Calculated properties

crystal & symmetry & case & theory & remark & result \\
\hline
(001)-oriented AuZn surface & P2$_1$3 & 7.5-Å-thick slab & r²SCAN & - & surface energy σ 0.83 J/m^2 \\
(0001)-oriented Rh$_3$Al$_4$ surface & R$\bar{3}$m & 6.7-Å-thick slab & HSE & - & theoretical electronic band gap 0.00 eV \\
Ta2Fe3Ga & P63/mmc & Pb substituting for Ga, 1 in 6 & r²SCAN & - & lattice parameter a 4.866 Å; unit cell dimension c 8.110 Å; average distance from the dopant site to its 6 nearest neighbors 2.587 Å; relative change in mean atomic volume 2.204 % \\
(010)-oriented Cu$_4$ZnAl surface & C2/m & 7.0-Å-thick slab & r²SCAN & - & theoretical electronic band gap 0.00 eV \\
Cu$_4$Zn$_2$SnPbS$_8$ & Pm & - & r²SCAN & - & crystallographic density D$_x$ 4.961 g cm⁻³; average nearest-neighbour interatomic distance 2.320 Å; lattice parameter a 6.338 Å; unit-cell parameter b 7.674 Å; unit cell dimension c 6.658 Å; conventional-cell β 90.18 degrees \\
MgCd$_3$Ti$_4$N$_8$ & P1 & - & optB88-vdW & - & electron band mass 1.46 m_0 \\
PdNiSi2 & P21/m & - & GGA-PBEsol & - & mean atomic volume 13.2 Å³ per atom \\
(010)-oriented NaNiO$_2$ surface & P2$_1$/c & 9.0-Å-thick slab & GGA-PBEsol & - & electron affinity (EA) 3.68 eV \\
HfMoSi & P-62m & (10-10) surface, 6.1 Å film & GGA-PBEsol & - & WF 4.18 eV \\
SrB$_2$C$_2$ & I4/mcm & - & HSE & - & theoretical widest band gap in the vicinity of the Fermi level 0.856 eV; theoretical HOMO-LUMO energy gap ΔE$_{HL}$ 0.856 eV \\
Tl4NiPtBr8 & I4/mmm & - & r²SCAN+rVV10 & doubtful: it includes the strain energy of another functional's geometry & E$_f$ -0.85 eV/atom \\
(010)-oriented Ta$_2$VO$_6$ surface & C2/m & 5.6-Å-thick slab & GGA-PBEsol & doubtful: two programs disagree under PBEsol & net magnetization 0.33 μ_B/atom \\
Sc$_2$Rh$_5$GaB$_2$ & P4/mbm & aluminum substitutional on boron, substitution level 1/8 & r²SCAN & - & D(E) averaged from about 0.4 eV below to about 0.4 eV above E$_F$ 0.292 states/eV per atom \\
(11$\bar{2}$0)-oriented InGeTe$_2$ surface & R$\bar{3}$m & 8.5-Å-thick slab & r²SCAN & - & theoretical electronic band gap 0.00 eV \\
HfGe$_2$SiO$_8$ & Pm & neutral vacancy on the silicon sublattice, supercell size: 48 atoms & HSE & doubtful: a hybrid seldom loses a moment, so this one has probably kept a false state from its start & theoretical widest band gap in the vicinity of the Fermi level 1.831 eV; theoretical HOMO-LUMO energy gap ΔE$_{HL}$ 1.601 eV; total spin magnetic moment of the cell 0.000 Bohr magnetons; max. atomic spin moment m$_s$ 0.676 Bohr magnetons \\
Au9Ag2Sn & P4/mmm & neutral C interstitial, 24-atom cell & GGA-PBEsol & - & D(E) averaged from about 0.4 eV below to about 0.4 eV above E$_F$ 0.320 states/eV per atom \\